Within r²SCAN, hexagonal AlBaGe (P6₃/mmc) (spin-orbit: if heavy) is found to have a logarithmic mean energy of the phonons that couple in r2SCAN, with any correction for spin-orbit coupling of 7.1 meV, a London penetration depth without defects in r2SCAN, with any correction for spin-orbit coupling of 87 nm, a coherence length without defects in r2SCAN, with any correction for spin-orbit coupling of 34 nm, a spread of the superconducting gap over the Fermi surface in r2SCAN, with any correction for spin-orbit coupling of 25 %, a product of λ and the phonons' mean square energy in r2SCAN, with any correction for spin-orbit coupling of 152 meV² and a depairing current density without defects of 38 MA/cm².
ζ-Ti₄N₃ was studied in anisotropic Eliashberg theory in r2SCAN, where its superconducting temperature by anisotropic Eliashberg theory in r2SCAN equals 2.9 K.
Within the Boltzmann equation for a metal (r2SCAN, scaled by Ziman's formula, with PBEsol's spin-orbit correction), orthorhombic ordered Hf₀.₅Zr₀.₅Si (Amm2) (spin-orbit: if heavy) is found to have a phonon-limited resistivity at 77 K by Ziman's formula in r2SCAN, with any correction for spin-orbit coupling of 1.56 μΩ cm.
Within HSE06, cubic ULi₄O₂N₂ (Im3̄m) is found to have a volume of 11.7 Å³/atom.